monoclinic hafnium oxide (space group P21/c), substitutional phosphorus impurity at the hafnium site, total magnetization (μB): 1 for q = 0, 0 for q = -1 | HISS (remark: one charge is never the lowest (negative U); such values missed their lab check) | emission FWHM at 0 K for electron capture in charge state 0: 0.67 eV